formula & symmetry & case & method & remark & γ$_{surf}$ [J/m^2] \\
\hline
lithium silver niobium oxide (Li$_3$AgNb$_8$O$_{22}$) & P1 & (011) face & r2SCAN & perhaps lowered by a distortion & 0.78 \\
intermetallic Zr$_4$RuPd & I422 & (332) face & r2SCAN & - & 1.70 \\
Heusler YAg$_2$In & - & (331) face & r2SCAN & - & 1.19 \\
Mn$_3$Ge$_5$Br$_{16}$ & Cm & (010) face & r2SCAN & - & 0.15 \\
intermetallic RuGa$_2$ & Fddd & (001) face & r2SCAN & - & 1.81 \\
tantalum aluminum carbide (Ta$_3$AlC) & Cmcm & (131) face & r2SCAN & - & 2.75 \\
intermetallic Mg$_6$Ni & P$\bar{1}$ & (21$\bar{1}$) face, spin polarisation off & r2SCAN & - & 0.80 \\
HgGeSe & P21/m & (001) surface, another cut & r2SCAN+rVV10 & - & 0.42 \\
Sc11Ge10 & I4/mmm & (103) surface & r2SCAN & - & 1.29 \\
intermetallic Ca$_2$Pd$_3$Cu & R$\bar{3}$m & (10$\bar{1}$1) face & r2SCAN & - & 1.16 \\
Hf3Zr6O & Cmc21 & (150) surface & r2SCAN & - & 1.96 \\
lanthanum rhodium sulfide (LaRhS$_3$) & Pnma & (112) face & r2SCAN & - & 0.91 \\
indium gallium nitride (InGa$_2$N$_3$) & Cmc2$_1$ & (110) face & r2SCAN & - & 1.78 \\
intermetallic CoSn & P6/mmm & (20$\bar{2}$1) face, spin polarisation off & PBEsol & - & 1.50 \\
mercury cadmium chromium telluride (Hg$_8$Cd$_3$CrTe$_{12}$) & P1 & (110) face & r2SCAN+rVV10 & - & 0.34 \\
γ-ZrH & - & (100) face & r2SCAN & - & 1.88 \\
intermetallic TiBe$_4$ & I4/mmm & (213) face & r2SCAN & - & 2.44 \\
lithium nickel aluminum oxide (LiNi$_3$AlO$_5$) & Cm & (20$\bar{3}$) face & r2SCAN+U & - & 1.16 \\
calcium aluminum germanide (CaAlGe$_2$) & P$\bar{3}$m1 & (10$\bar{1}$2) face & r2SCAN & - & 0.63 \\
lanthanum platinum germanide (LaPtGe) & I4$_1$md & (105) face & r2SCAN & - & 1.19 \\
AuGeTe & Pmn21 & (010) surface & r2SCAN+D4 & - & 0.16 \\
perovskite BaSnO$_3$ & - & (110) face & r2SCAN+rVV10 & - & 1.68 \\
Zr2Co3Ni4 & Fmmm & (100) surface & r2SCAN & - & 2.30 \\
intermetallic Sc$_2$Mg$_5$In & Amm2 & (011) face & r2SCAN & - & 0.91 \\
intermetallic YZr$_2$Sn & Cmcm & (010) face & r2SCAN & - & 0.80 \\
titanium niobium carbide (TiNb$_2$C$_3$) & Immm & (010) face & r2SCAN & - & 1.66 \\
Tl2TeS3 & Pnma & (210) surface & r2SCAN & - & 0.14 \\
Ag$_2$ZrTeO$_6$ & R$\bar{3}$ & (02$\bar{2}$1) face & r2SCAN & may be polar & 1.22 \\
tantalum vanadium carbide (TaV$_3$C$_2$) & Imma & (101) face & r2SCAN+rVV10 & - & 3.24 \\
intermetallic PdCuZn$_3$ & I4mm & (107) face & r2SCAN & - & 1.31 \\
NaBi$_3$O$_4$I$_2$ & Amm2 & (100) face & r2SCAN & - & 0.55 \\
OsBe$_7$Ge$_8$As$_{16}$ & P1 & (1$\bar{2}$0) face & r2SCAN & - & 0.78 \\